DFT results

Calculations on the (010) surface of Rb2CaBr4 (C2/m) (10.8 Å film) with DFT (PBEsol) yield a conduction band minimum below the vacuum level of 2.19 eV. Calculations on the (11-20) surface plane of ordered AlP₀.₅Sb₀.₅ (R3m) (6.2 Å thin film) with hybrid DFT (HSE06) yield a conduction band minimum below the vacuum level of 4.85 eV. Calculations on the (100) surface plane of Hg₂CdSTe₂ (Imm2) (4.5 Å thin film) with DFT (r2SCAN) yield a conduction band minimum below the vacuum level of 4.12 eV. With r2SCAN-L, we obtain for a freestanding sheet of PdSeS (P3m1) (1-layer) (remark: doubtful) a conduction band minimum below the vacuum level of 4.59 eV.